Compound  Symmetry  Method  Energy separation between the two highest valence bands [eV]
monoclinic Ca4PbS5  C2/m, #12  DFT (r2SCAN)  0.49
SrZnAsCl  R-3m  r2SCAN+rVV10  0.00
C4H8Cl2O2Sn  P21/c  r2SCAN+rVV10  0.00
cubic HgCd3Se4  P-43m, #215  r2SCAN+rVV10  0.00
tetragonal K2BaPa2O7  I4/mmm, #139  DFT (r2SCAN)  0.11
rhombohedral BaCdBe2Cl8  R-3, #148  DFT (r2SCAN)  0.00
triclinic C24H36N10Ni  P-1, #2  r2SCAN+rVV10  0.01
monoclinic Sm(OH)2F  P2_1/m, #11  DFT (r2SCAN)  0.13
triclinic C22H16F6O2S2  P-1, #2  r2SCAN+rVV10  0.84
monoclinic C12H9Br2O4P  Pc, #7  r2SCAN+rVV10  0.00
trigonal Mg2ZnP2  P3m1, #156  DFT (r2SCAN)  0.01
BaSrAgBi  F-43m  r2SCAN+rVV10  1.49
rhombohedral Y3Ag3HfSe8  R-3m, #166  r2SCAN+rVV10  0.00
orthorhombic CsSmHgTe3  Cmcm, #63  r2SCAN+rVV10  0.10
tetragonal CaPb2Cl6  P4_2/mnm, #136  r2SCAN+rVV10  0.31
Sr2(C2HO4)2(C2O4)·2H2O  P21/c  r2SCAN+rVV10  0.00
K2PdI2Br2  Pmm2  r2SCAN+rVV10  0.03
orthorhombic SrCuScTe2Se  Cmcm, #63  r2SCAN+rVV10  0.07
beta-gallium(II) bromide  -  r2SCAN+rVV10  0.10
rhombohedral K2Cd(CO3)2  R-3m, #166  DFT (r2SCAN)  0.04
rhombohedral TlAg2GaF6  R-3, #148  DFT (r2SCAN)  0.00
cooperite (platinum monosulfide)  -  DFT (r2SCAN)  0.00
rhombohedral RbGaAl2Br8  R-3, #148  r2SCAN+rVV10  0.67
P4N3Cl11  R3  r2SCAN+rVV10  0.00